N on O's site with added F near the interface of amorphous SiO2 on amorphous InGaZnO4 (model 2), 1.5 Å into the amorphous InGaZnO4 from interface 1 by TASK (remark: one site in one model; the glass itself may hold the carrier; the same calculation in HSE06 missed its lab check) => trap energy E_T − E_V for the -1/-2 transition, with respect to the a-InGaZnO₄ valence band 2.36 eV